DFT results

Formula, Space group, Method, ρ [g cm⁻³], Decomposition energy (negative if stable) [meV per atom], Cohesive energy [eV per atom]
Ca2BN2(N3), "P4/mmm, No. 123", DFT (r2SCAN), 2.40, 138, 5.04
AgHg2Br5, "Cm, No. 8", r2SCAN+rVV10, 6.26, 36, 1.99